1. rutile tin dioxide, vacancy on the Sn sublattice (V_Sn), charge -1, spin 1/2, about C1 symmetry, nucleus: Sn with 6 O at 1.92 to 2.25 Å, 3.0 Å from the atom with the most spin: PBEsol on HSE06 geometries (remark: the state is in doubt; the isotropic part lacks core polarization) isotropic ¹¹⁹Sn hyperfine coupling a 74.7 MHz, axial ¹¹⁹Sn hyperfine coupling b (A∥ = a + 2b) 1.94 MHz